First-principles data

Mg3Y2CuAu (space group Amm2, orthorhombic) was studied in r²SCAN+SOC, where its computed band gap Eg equals 0.00 eV.
C2N4O4Te3 (space group C2/c) (at 3 GPa) was studied in HSE06+D3, where its computed band gap Eg equals 0.83 eV.
Within r²SCAN+D3(BJ), ordered Ga0.625Al0.375Te0.125Se0.875 (space group P3m1, trigonal) is found to have a computed band gap Eg of 0.82 eV.
Within hybrid DFT (HSE06), WPtS3Te (space group P3m1, trigonal) is found to have a computed band gap Eg of 0.00 eV.